When rearranged OH-terminated amorphous SiO₂ after adsorption of 0.7 HCl/nm² (1.45 nm² slab cell) is calculated with r2SCAN+rVV10 (remark: a rebuilt layer, which a real surface needn't reach; from a provisional projection; one patch of a glass that a learned potential made), the mean H-O ICOHP (added H bonded to 1 O) is -9.27 eV and the mean H-O bond order ICOBI (added H bonded to 1 O) is 0.75.